First-principles data

Formula & Symmetry & Case & Functional & Remark & Indium-115 isotropic HFC constant [MHz] & ¹¹⁵In anisotropic HF coupling A$_{aniso}$ (A∥ = A$_{iso}$ + 2A_aniso) [MHz] \\
\hline
InGaZnO4 & P2/m & Ga on Zn's site next to a vacancy of Zn, Ga and Zn ordered in rows, charge 0, spin 1/2, about Cs symmetry, nucleus: In with 6 O at 2.13 to 2.24 Å, 2.22 Å from the atom with the most spin, mean of 2 alike & DD-PBE0 on HSE06 geometries & this charge is never the stable one; the isotropic part lacks core polarization & -165 & 1.19 \\